Computed values

r2SCAN ΔSCF predicts that an O atom (neighbours Ga at 1.86 Å (which has 4 O), Zn at 1.94 Å (4 O), In at 2.32 Å (6 O), In at 2.40 Å (6 O)) in amorphous InGaZnO4 with a low mass density of 5.53 g cm⁻³ (pristine structure from quench run 4) (remark: not checked against measurements; a learned potential made the glass) has a core-level O 1s binding-energy shift (relative to its element's mean in the defect-free film) of -0.01 eV. r2SCAN+rVV10 gives the Si2Cl6 + bare siloxane-terminated α-quartz SiO2(0001) system (not dissociated, surface concentration 0.70E14 cm-2) a shortest nonbonded distance from adsorbate Cl to surface O of 3.29 Å, a largest change in Si-Si bond length on adsorption of 0.029 Å and a largest change in Si-Cl bond length on adsorption of 0.005 Å.